First-principles data

Cs3Cu4Se4 (cesium copper selenide) (space group No. 10) by DFT-PBE → volume 29 Å³/atom
Sr8Mn8O21 (strontium manganese oxide) (space group No. 25) by r²SCAN+U → net magnetic moment 0.0 μB/atom